{"formula": "GaP", "case": "(110) film, about 12 Å thick, with Sb for the outermost P", "xc": "GLLB-SC", "computed energy band gap [eV]": 0.7}
{"formula": "ThPt3", "sg": "P63/mmc", "xc": "MACE-MPA-0 (machine-learned potential)", "C44 [GPa]": 44.80, "polycrystalline Poisson's ratio ν (Hill average)": 0.359, "longitudinal sound speed in the polycrystalline material [km/s]": 3.769, "transverse sound velocity vt of the polycrystalline aggregate [km/s]": 1.768, "elastic-constant Debye temperature TD [K]": 221.3}
{"formula": "GeBiTe2", "sg": "R-3m", "case": "(11-20)-oriented surface, 6.2 Å slab", "xc": "DFT (PBEsol)", "mean nearest-neighbor separation [angstrom]": 2.961, "extent of the slab's atomic coordinates along the surface normal [angstrom]": 4.420, "separation of the closest pair of atoms [angstrom]": 2.865}
{"formula": "tin disulfide", "sg": "Fd-3m", "case": "(001)-oriented surface, 5.3 Å slab", "xc": "PET-MAD-S 1.6 (machine-learned potential)", "surface energy per unit area [J/m²]": 0.4}
{"formula": "cadmium indate", "sg": "I41/amd", "case": "Sb replacing Cd (Sb_Cd), 1 in every 4 substituted", "xc": "DFT (PBE)", "remark": "doubtful: it includes the strain energy of another functional's geometry", "substitution energy [eV]": 1.3}
{"formula": "indium fluoride", "sg": "R-3c", "xc": "HSE06@PBE", "computed widest band gap in the vicinity of the Fermi level [eV]": 6.102, "computed electronic gap between occupied and empty levels [eV]": 6.102, "experimental value": "band gap = 8.2 eV"}
{"formula": "FeSi-type osmium monosilicide", "case": "(001)-oriented surface, 7.2 Å slab", "xc": "DFT (PBE)", "mean nearest-neighbor separation [angstrom]": 2.394, "extent of the slab's atomic coordinates along the surface normal [angstrom]": 5.607, "separation of the closest pair of atoms [angstrom]": 2.347}
{"formula": "SnSiC2", "sg": "P63mc", "case": "(11-20) surface, 8.4 Å film", "xc": "DFT (PBE)", "valence band maximum below the vacuum level [eV]": 4.7}
{"formula": "BaCaGa4P4", "sg": "P-3m1", "case": "neutral F interstitial, 30-atom cell, from the pure elements", "xc": "PET-MAD-S 1.6 (machine-learned potential)", "E_f [eV]": -3.8}
{"formula": "Cd3Zn2SeTe4", "sg": "F222", "xc": "r2SCAN meta-GGA", "D_calc [g/cm³]": 5.627, "mean nearest-neighbor separation [angstrom]": 2.684, "average distance from Zn to its 4 nearest neighbors [angstrom]": 2.665}
{"formula": "GeTiO4", "sg": "P321", "xc": "PBEsol+U", "volume per atom [Å³ per atom]": 19}
{"formula": "In2Sc3N5", "case": "(100)-oriented slab, slab thickness ca. 9 Å, Miller indices {211} referred to the underlying cubic lattice", "xc": "DFT (PBE)", "E_vac − E_CBM [eV]": 3.6}
{"formula": "NbW4", "sg": "Fmmm", "case": "(010) surface, 6.7 Å film", "xc": "MACE-MPA-0 (machine-learned potential)", "surface energy per unit area [J/m²]": 3.0}
{"formula": "HgY", "sg": "Pm-3m", "case": "(110)-oriented surface, 15.6 Å slab", "xc": "optB88-vdW", "remark": "doubtful", "DOS near EF (about ±0.2 eV) [states/eV per atom]": 1.163}
{"formula": "SnMn3", "sg": "P63/mmc", "case": "(0001)-oriented surface, 6.5 Å slab", "xc": "r2SCAN meta-GGA", "net magnetization [Bohr magnetons per atom]": 2.8}
{"formula": "Al2GaSb3", "sg": "P3m1", "case": "Si replacing Sb (Si_Sb) (next to 1 Al and 3 Ga), 1 in every 12 substituted", "xc": "DFT (PBEsol)", "computed widest band gap in the vicinity of the Fermi level [eV]": 0.604, "computed electronic gap between occupied and empty levels [eV]": 0.000}
{"formula": "Y2ScAl2InN6", "sg": "C2/m", "xc": "r2SCAN+rVV10", "remark": "doubtful: it includes the strain energy of another functional's geometry", "mixing energy relative to Y2Sc3InN6 and Y2Al3InN6 in the C2/m structure [meV atom⁻¹]": 53.43}
{"formula": "zirconium dioxide", "sg": "Pca21", "case": "(100)-oriented surface, 5.2 Å slab", "xc": "r2SCAN meta-GGA", "valence band maximum below the vacuum level [eV]": 7.7}
{"formula": "SnGeBi4Te8", "sg": "C2/m", "xc": "GLLB-SC", "effective mass of electrons [m_e]": 0.14}
{"formula": "YCaNa3Se4", "sg": "P-43m", "case": "La replacing Y (La_Y), 1 in every 4 substituted", "xc": "PET-OMat-S+D3(BJ) (machine-learned potential)", "substitution energy [eV]": -0.5}
{"formula": "ZnCdS2", "sg": "P3m1", "case": "Sb replacing Cd (Sb_Cd), with 25% antimony", "xc": "DFT (PBE)", "computed electronic gap between occupied and empty levels [eV]": 0.000}
{"formula": "ε-molybdenum(VI) oxide", "case": "freestanding sheet, 1-layer slab", "xc": "DFT-LDA", "valence band maximum below the vacuum level [eV]": 8.8, "experimental value": "MoO3 (Pnma): ionisation energy = 9.5 eV"}
{"formula": "In2PSb", "sg": "P3m1", "case": "neutral Sb-on-P antisite, 36-atom cell, from the pure elements", "xc": "DFT (PBE)", "E_f [eV]": 0.1}
{"formula": "tetragonal tungsten disilicide", "sg": "I4/mmm", "case": "(110)-oriented surface, 11.3 Å slab", "xc": "DFT-LDA", "work function Φ [eV]": 4.6, "experimental value": "WSi2 (I4/mmm): work function = 4.62 eV"}
{"formula": "hcp rhodium metal", "case": "(10-11)-oriented surface, 6.2 Å slab", "xc": "optB88-vdW", "work function Φ [eV]": 5.4, "experimental value": "Rh (Fm-3m): work function = 4.98 eV (thermionic)"}
{"formula": "Au2CuSn", "sg": "P4mm", "xc": "r2SCAN meta-GGA", "remark": "doubtful: it includes the strain energy of another functional's geometry", "formation energy from the elements [eV per atom]": 0.0}
{"formula": "MoSeTe", "sg": "P-6m2", "case": "neutral interstitial Mo (Mo_i), (0001) biaxial strain ε = -0.75%, 24-atom cell, relative to the pure elements", "xc": "LAK", "remark": "doubtful: it includes the strain energy of another functional's geometry", "E_f [eV]": 3.7}
{"formula": "Ti4AgCu", "sg": "P4/mmm", "xc": "EAM (force field)", "volume per atom [Å³ per atom]": 17}
{"formula": "MoWN2", "sg": "Pmm2", "case": "neutral N-site vacancy (V_N) (next to 2 Mo and 4 W), vs. pure elements, 32 atoms/cell", "xc": "DFT (PBEsol)", "E_f [eV]": 0.4}
{"formula": "GaIn4As5", "sg": "R3m", "case": "(11-20)-oriented surface, 6.4 Å slab", "xc": "r2SCAN meta-GGA", "E_vac − E_CBM [eV]": 4.5}
{"formula": "Au3In", "sg": "Pmmn", "case": "(100) surface, 7.0 Å film", "xc": "DFT-LDA", "mean nearest-neighbor separation [angstrom]": 2.895, "extent of the slab's atomic coordinates along the surface normal [angstrom]": 4.982, "separation of the closest pair of atoms [angstrom]": 2.869}
{"formula": "InZnScO4", "sg": "R3m", "xc": "DFT-LDA", "computed energy band gap [eV]": 1.7}